First-principles data

We ran r²SCAN ΔSCF on HSE06 geometries on a Si atom (bonded to 4 Si at 2.34 to 2.35 Å; 2.6 Å from the defect's centre; 6.5 Å into the Si from the interface) at interstitial H (charge -1; 8.2 Å into the Si from the interface) in a stack of SiO2/Si(110) (remark: atoms' shifts narrowly missed their lab check; one small model of the interface; the frozen core made Si's shifts 12% too large in test molecules) and found that its Si 2p core-level binding-energy shift ΔE_B from the average peak position inside the pristine silicon is -0.51 eV. We ran HSE06 ΔSCF on r²SCAN geometries on Zn on Si's site next to Zn on Si's site in diamond cubic Si in Fd-3m (charge -2, atom: Si with 1 Zn at 2.33 Å and 3 Si at 2.33 to 2.36 Å, 2.3 Å from the defect) (remark: such values missed their lab check; one k-point can split like atoms by about 0.3 eV; the frozen core may make Si's shifts 10 to 20% too large) and found that its E_B(Si 2p) − E_B(Si 2p, perfect crystal) is -1.16 eV. When a Si atom (bonded to 3 C at 1.88 to 1.97 Å and 1 Si at 2.44 Å; 1.9 Å from the defect's centre; 2.4 Å into the 4H-SiC from the interface) at a C vacancy (charge -2; 3.8 Å into the 4H-SiC from the interface) in a stack of SiO2 on 4H-SiC(11-20) is calculated with PBEsol ΔSCF on HSE06 geometries (remark: atoms' shifts narrowly missed their lab check; one small model of the interface; the frozen core made Si's shifts 12% too large in test molecules), the Si 2p XPS peak shift toward higher binding energy relative to the mean line inside defect-free 4H-SiC is -1.64 eV, the initial-state component of the Si 2p binding-energy shift, referenced to the average peak position inside pristine 4H-SiC is -1.39 eV and the screening term in ΔE_B(Si 2p), with the mean line inside the defect-free 4H-SiC taken as zero is -0.25 eV.